Simulation summary

With transition-state theory on rev-vdW-DF2//r2SCAN+rVV10, we obtain for the reaction Hf-O-H* + Ti(OMe)4 → Hf-O-Ti(OMe)3* + MeOH (next cycle's ligand exchange; following O-H* + HfCl4 → O-HfCl3* + HCl and then O-HfCl3* + H2O → O-HfCl2(OH)* + HCl and then O-HfCl2(OH)* + H2O → O-HfCl(OH)2* + HCl and then O-HfCl(OH)2* + H2O → O-Hf(OH)3* + HCl; the grafted Hf is bonded to one O and one OH of the surface) on hydroxylated (101) surface of α-cristobalite SiO2, 4.9 OH nm⁻², all single silanols (lateral cell area of 1.63 nm²) (remark: r2SCAN+rVV10 missed its lab check on barriers; the products lie above the transition state) a log k (base 10, s⁻¹) referenced to the adsorbed state, T = 100 °C of 2.8, a log k (base 10, s⁻¹) referenced to the adsorbed state, T = 200 °C of 4.8, a log k (base 10, s⁻¹) referenced to the adsorbed state, T = 300 °C of 6.2 and a log k (base 10, s⁻¹) referenced to the adsorbed state, T = 400 °C of 7.1.

Calculations on the reaction Br* + H* → HBr(g) (recombinative desorption) at two bonded surface atoms (Si-Br and C-H) on otherwise H-covered 4H-SiC(11-20) (1.07 nm² cell) with transition-state theory on RPBE//r2SCAN+rVV10 (remark: r2SCAN+rVV10 missed its lab check on barriers; the products lie above the transition state; the saddle may be that of another motion) yield a log10(k/s⁻¹) at 1100 °C of 3.0, a log10(k/s⁻¹) at 1350 °C of 4.8 and a log10(k/s⁻¹) at 1600 °C of 6.2.